First-principles data

Task: estimate the r2SCAN+U shifted to the HSE06 gap result for Cr3B7O13I (F-43c).
Answer: refractive index at long wavelengths 1.85, electronic permittivity 3.41, refractive index at 589 nm 1.87, Abbe number 45, onset of direct absorption at 1 per μm 3.92 eV and computed onset above band gap 0.08 eV

Task: estimate the r²SCAN result for monoclinic Ba₃Ag₂Au₄ (C2/m).
Answer: mean Bader basin volume (Ba) 27.1 Å³, mean Bader basin volume (Ag) 26.5 Å³ and mean Bader basin volume (Au) 31.0 Å³

Task: estimate the r²SCAN result for Zr4CoSn (P4/mcc).
Answer: density 7.19 g/cm³

Task: estimate the r2SCAN+U result for Sr2VMoO6 (Cmme).
Answer: density 5.70 g/cm³

Q: What does r²SCAN give for orthorhombic YbNiGa₄ (Cmcm)?
A: The mean Bader basin volume (Yb) is 15.6 Å³, the mean Bader basin volume (Ni) is 14.5 Å³ and the mean Bader basin volume (Ga) is 17.4 Å³.

Task: estimate the r²SCAN result for orthorhombic CaLa₅Ag₆ (Cmmm).
Answer: reflectance (450 nm) 44 %, reflectance (550 nm) 55 %, reflectance (633 nm) 48 % and reflectance (650 nm) 49 %

Task: estimate the r2SCAN+rVV10 result for monoclinic Rb₂CeSb₂O₆ (C2/m).
Answer: electrons per atom (filled shells, Sb 5s) 1.4, band centre from the valence band top (filled shells, Sb 5s) -5.98 eV, electrons per atom (filled shells, Sb 5p) 1.7, band centre from the valence band top (filled shells, Sb 5p) -2.73 eV, electrons per atom (filled shells, O 2p) 4.9 and band centre from the valence band top (filled shells, O 2p) -1.85 eV

Task: estimate the r2SCAN+rVV10 result for monoclinic Rb₂LiPa₂Se₆ (C2/m).
Answer: electron density of states mass 10 m_e, effective density of conduction states at 300 K 8.3e+20 per cm³, distance to the next conduction band of its spin 0.00 eV, distance to the conduction bottom of the other spin 0.25 eV, hole mass 47 m_e and hole density of states mass 13 m_e

Task: estimate the r²SCAN result for tetragonal Pd₂Ge (P4/nmm).
Answer: mean Bader charge (Pd) -0.22 e and mean Bader charge (Ge) 0.44 e

Task: estimate the r²SCAN result for Pd4Pt2Au3 (C2/m).
Answer: mean Bader charge (Pd) 0.09 e, mean Bader charge (Pt) -0.10 e and mean Bader charge (Au) -0.06 e

Task: estimate the r2SCAN+U result for Cs2LiNiF6 (C2/m).
Answer: hole mass (along b) 13 m_e and hole mass (at 6° from c) 24 m_e

Task: estimate the r2SCAN+rVV10 result for rhombohedral LiTlO (R3̄m).
Answer: hole mass (in the ab plane) 1.4 m_e and hole mass (along c) 0.88 m_e